Computed values

1. Si0.5Ge0.5(100)-(2×1):H (one H per dimer atom), etch step (*Si)Si(OH)3 + H2O(g) → *SiH + Si(OH)4(g) (H2O breaking the last Si-Si back bond; once the site has reacted with 2 H2O), before its 2.36 Å bond breaks, the reacting Si has bonded neighbors O at 1.63, 1.64, 1.65 Å and Si at 2.36 Å, simulation cell area 1.22 nm²: r2SCAN+rVV10 (remark: this method missed its lab check on barriers; one random arrangement of the alloy) intrinsic activation barrier (referenced to the adsorbed reactants) 1.49 eV, transition-state energy relative to the separated reactants 1.00 eV
2. gas-phase ion-pair formation e⁻ + Si(CH2tBu)Cl3 → SiCl3⁻ + CH2tBu⁺ (rearranged) + e⁻: PBE0-D3(BJ)//ωB97X-D3(BJ) (remark: not checked against measurements) minimum energy thermochemically required for the reaction at 0 K 7.32 eV
3. gas-phase reaction CHCCHO → CHCCO + H: a collision-limit estimate on ωB97M(2)//PBE0-D3(BJ) with Lindemann falloff (remark: not checked against measurements) log10 of the upper limit to the rate constant in s⁻¹ at 300 °C in 100 Pa of N2 -18.3
4. bare C54-phase TiSi2(001), N atom (bonded to 2 H and N) of intact adsorbed N2H4, adsorbed at an areal density of 0.64/nm²: PBEsol ΔSCF on r2SCAN+rVV10 geometries (remark: not checked against measurements; the thin slab distorts; the surface is metastable, as it has a lower form) EB(N 1s) + Φ(adsorbate-free surface) − EB(N 1s, N bonded to 2 H and N in N2H4 gas) -2.11 eV
5. rutile GeO2 in P42/mnm, As_Ge, +1 charge state, 1 × 10²⁰ defects per cm³, at 300 K within the relaxation time approximation, excluding scattering by free carriers: r2SCAN + T-matrix and Boltzmann transport (remark: this method missed its lab check on dopants that give free carriers; the defect's scattering is probably a little low; the change in the bonds probably reaches beyond the atoms calculated) phonon frequency at 50% cumulative lattice thermal conductivity 4.0 THz, MFP at the 50% point of the phonon thermal conductivity accumulation function 73 nm
6. gas-phase reaction HN(CH3)2 → CH3NCH2 + H2: rev-vdW-DF2//PBE0-D3(BJ) (remark: not checked against measurements) enthalpy of reaction at 298 K 86.8 kJ mol⁻¹
7. BN in F-43m, V_N–V_B complex, charge +2, spin 1, about C3v symmetry, nucleus: N with 4 B at 1.56 to 1.58 Å, 2.47 Å from the atom with the most spin, mean of 3 alike: hybrid DFT (HSE06) smallest-magnitude principal value of the ¹⁴N hyperfine tensor 1.72 MHz, ¹⁴N A-tensor eigenvalue of intermediate magnitude 1.74 MHz, principal ¹⁴N hyperfine coupling constant of largest magnitude 4.88 MHz, core-polarization contribution to the ¹⁴N isotropic hyperfine coupling constant -0.93 MHz
8. hydroxylated w-ZnO(0001) with a bridging OH coverage of 5.6 nm⁻², C atom (in C6H6N; bonded to H and 2 C; one of 5 alike) of the adsorbed product of the step OH* + aniline → NHPh* + H2O, adsorbed at an areal density of 0.92/nm²: PBEsol ΔSCF on r2SCAN+rVV10 geometries (remark: not checked against measurements; the slab has an unscreened polarization field; the product may have lower forms) core-level C 1s binding-energy shift (relative to C bonded to H and 2 C in gaseous aniline, 1.39 and 1.40 Å from its heavy neighbours) -2.44 eV
9. β-Ga2O3 in C2/m, O_i–Al_Ga complex, charge -1, spin 1/2, on the Ga site with 6 O at a mean 2.00 Å, about C1 symmetry, nucleus: Al with 6 O at 1.81 to 2.02 Å, part of the defect, 3.47 Å from the atom with the most spin: hybrid DFT (HSE06) (remark: this charge is never the stable one; the isotropic part lacks core polarization) smallest-magnitude principal value of the ²⁷Al hyperfine tensor -0.75 MHz, principal ²⁷Al hyperfine coupling of second-largest magnitude -3.45 MHz, largest-magnitude principal component of A(²⁷Al) -3.84 MHz
10. product complex of the vapor-phase ligand redistribution MoF5 + Si2H6 → MoHF4 + SiH3SiH2F, spin doublet: PBE0-D3(BJ)//ωB97X-D3(BJ) (remark: not checked against measurements) relative enthalpy at 298 K (vs. separated reactants) -49.7 kJ mol⁻¹
11. a bilayer of H-WSTe (Te-W-S from the bottom) on WSe2 with its upper layer shifted 5/12 of the cell's long diagonal from AbA AcA stacking, sites lettered from the bottom, anions in capitals, strained to a common lattice, AbA BaB is at 1/3: r2SCAN+rVV10 (remark: not checked against measurements) energy relative to AbA BaB stacking 12.69 meV per unit cell, interlayer distance between facing atomic planes 3.511 Å, out-of-plane potential difference (top minus bottom, in vacuum) -1382.8 mV
12. the gas-phase dissociation Si(OMe)3(O2CH)⁺ → Si(OMe)3 + O2CH⁺ (rearranged): ωB97M-V//ωB97X-D3(BJ) (remark: not checked against measurements) fragmentation energy at 0 K 3.41 eV